Simulation summary

With r²SCAN, we obtain for NbMn2Pt in P4/mmm a principal component of the electric field gradient at the niobium site of 1.51 ×10²¹ V/m², a quadrupole asymmetry parameter for niobium of 0.00, a magnitude of e²qQ/h at the Nb site of 11.7 MHz, a highest Nb NQR frequency of 1.95 MHz, a principal component of the electric field gradient at the manganese site of 1.33 ×10²¹ V/m² and a quadrupole asymmetry parameter for manganese of 0.94.
Calculations on Nb6PtCu in Pm-3 with r²SCAN yield a principal component of the electric field gradient at the niobium site of 9.16 ×10²¹ V/m², a quadrupole asymmetry parameter for niobium of 0.46, a magnitude of e²qQ/h at the Nb site of 70.8 MHz, a highest Nb NQR frequency of 11.6 MHz, a principal component of the electric field gradient at the platinum site of 0.00 ×10²¹ V/m² and a principal component of the electric field gradient at the copper site of 0.00 ×10²¹ V/m².
Calculations on PdCr2O6 in Pnnm with r²SCAN+U yield a principal component of the electric field gradient at the chromium site of -5.28 ×10²¹ V/m², a quadrupole asymmetry parameter for chromium of 0.86, a magnitude of e²qQ/h at the Cr site of 19.2 MHz and a highest Cr NQR frequency of 10.7 MHz.
Calculations on CrNi5As in P4/mmm with r²SCAN yield a principal component of the electric field gradient at the chromium site of 0.73 ×10²¹ V/m², a quadrupole asymmetry parameter for chromium of 0.00, a magnitude of e²qQ/h at the Cr site of 2.66 MHz, a highest Cr NQR frequency of 1.33 MHz, a principal component of the electric field gradient at the arsenic site of 3.59 ×10²¹ V/m² and a quadrupole asymmetry parameter for arsenic of 0.00.
Calculations on Sr3Cu2Cd2As4 in P-3m1 with r²SCAN yield a principal component of the electric field gradient at the copper site of 9.05 ×10²¹ V/m², a quadrupole asymmetry parameter for copper of 0.00, a magnitude of e²qQ/h at the Cu site of 48.1 MHz, a highest Cu NQR frequency of 24.1 MHz, a principal component of the electric field gradient at the cadmium site of 4.36 ×10²¹ V/m² and a quadrupole asymmetry parameter for cadmium of 0.00.
With r²SCAN, we obtain for Ti4Au2CN in P-3m1 a principal component of the electric field gradient at the carbon site of 0.10 ×10²¹ V/m², a quadrupole asymmetry parameter for carbon of 0.00, a principal component of the electric field gradient at the nitrogen site of -0.37 ×10²¹ V/m², a quadrupole asymmetry parameter for nitrogen of 0.00, a magnitude of e²qQ/h at the N site of 0.182 MHz and a highest N NQR frequency of 0.137 MHz.
Calculations on SrRhAl2 in Cmcm with r²SCAN yield a principal component of the electric field gradient at the strontium site of -8.01 ×10²¹ V/m², a quadrupole asymmetry parameter for strontium of 0.65, a magnitude of e²qQ/h at the Sr site of 59.1 MHz, a highest Sr NQR frequency of 9.50 MHz, a principal component of the electric field gradient at the rhodium site of 7.59 ×10²¹ V/m² and a quadrupole asymmetry parameter for rhodium of 0.01.
With r²SCAN, we obtain for YAgZn in C2/m a principal component of the electric field gradient at the yttrium site of -1.59 ×10²¹ V/m², a quadrupole asymmetry parameter for yttrium of 0.84, a principal component of the electric field gradient at the silver site of 10.4 ×10²¹ V/m², a quadrupole asymmetry parameter for silver of 0.34, a principal component of the electric field gradient at the zinc site of 4.99 ×10²¹ V/m² and a quadrupole asymmetry parameter for zinc of 0.08.